First-principles data

Hf2ZrLiN (P4/mmm); PBEsol (remark: without LO-TO splitting); top optical phonon: 585 cm-1
NbPt3 (Pm-3m), +0.5% biaxial strain in the (001) plane; CHGNet 0.3.0 (machine-learned potential) (remark: without LO-TO splitting); top optical phonon: 108 cm-1
CsHO (Cmc21), +1.5% biaxial strain in the (001) plane; MACE-MPA-0 (machine-learned potential) (remark: without LO-TO splitting); top optical phonon: 3597 cm-1
InGa3P4 (Pm), at 1.5 GPa; r2SCAN (remark: without LO-TO splitting); top optical phonon: 394 cm-1
WAlS4 (Cmmm), +5.4% shear strain between [100] and [001]; PBEsol (remark: without LO-TO splitting); top optical phonon: 463 cm-1
Li3TaSe2Te2 (Cmm2), -0.75% uniaxial strain along [010]; PBEsol (remark: without LO-TO splitting); top optical phonon: 390 cm-1
HfSH2 (Pmn21), on the lattice of HfSeH2; r2SCAN (remark: without LO-TO splitting); top optical phonon: 1421 cm-1
CdZn4O5 (I-4m2); MACE-MPA-0 (machine-learned potential) (remark: without LO-TO splitting); top optical phonon: 505 cm-1